DFT results

AgF₄Pd (space group C2/m, monoclinic) / r2SCAN (remark: without LO-TO splitting) / maximum zone-center phonon frequency (no LO-TO splitting) 529 1/cm
Hg₂PoTe (space group P4/mmm, tetragonal), uniaxial [110] strain of +3%, laterally clamped / PET-MAD-S 1.6 (machine-learned potential) (remark: without LO-TO splitting) / maximum zone-center phonon frequency (no LO-TO splitting) 110 1/cm